Simulation summary

Ta7Mo (R-3m, #166) by PET-OMat-S (machine-learned potential) → C44 40.26 GPa, Poisson's ratio (Hill) 0.409, longitudinal acoustic velocity (polycrystalline average) 3.907 km s⁻¹, transverse acoustic velocity v_T in polycrystalline form 1.536 km s⁻¹, elastic Debye temperature θ_D 198.0 K
CsCuAs (C2/m, #12) by PET-OMAD-S (machine-learned potential) (remark: without LO-TO splitting) → highest Γ-point phonon frequency 308 cm⁻¹
CoAg2Sn4 (C2/m, #12) by optB88-vdW → volume 22.2 Å^3/atom
Ba2PdNiSb2 (P-6m2, #187) by WC → magnetic moment per atom 0.00 Bohr magnetons per atom